Calculations on acid-assisted (H3O⁺) Si–N bond breaking by H2O at Si(OH)2-NH in the Si3N4 model ring Si(OH)2NH(SiH2NH) in aqueous medium (3 additional explicit water molecules, 1 M etchant, associative mechanism) with ωB97M-V/SMD//B3LYP-D4 (remark: this method missed its lab check; ωB97M-V's Si-N barriers are far below those from measured etch rates) yield a Gibbs energy barrier at 25 °C (largest rise from the reactants or any minimum reached first) of 5.6 kJ/mol and a log10 of the Eyring rate per bond in s⁻¹ (25 °C, 1 mol/L of etchant) of 11.8.